Computed values

Q: What does vdW-DF-cx give for CdHg3Se4 (Pm-3m)?
A: The volume is 23.6 A^3/atom.